First-principles data

Q: What does r²SCAN give for Sc3As2Se (Immm)?
A: The product of λ and the phonons' mean square energy in r2SCAN, with any correction for spin-orbit coupling is 128 meV² and the logarithmic mean energy of the phonons that couple in r2SCAN, with any correction for spin-orbit coupling is 23.2 meV.

Task: estimate the anisotropic Eliashberg theory in r²SCAN result for YNi4In6 (I-42m).
Answer: superconducting temperature by anisotropic Eliashberg theory in r2SCAN, with any correction for spin-orbit coupling 0.0 K

Task: estimate the r²SCAN+rVV10 result for BiScS3 (R3c).
Answer: density 4.91 g/cm³, energy above competing phases 41 meV/atom and cohesive energy 4.49 eV/atom

Task: estimate the phonons at Γ and the response to a field (r²SCAN+rVV10) result for Y3CuGeSe7 (P6_3).
Answer: static permittivity, as AMSET was given it 16.4 and polar phonon's effective energy 24 meV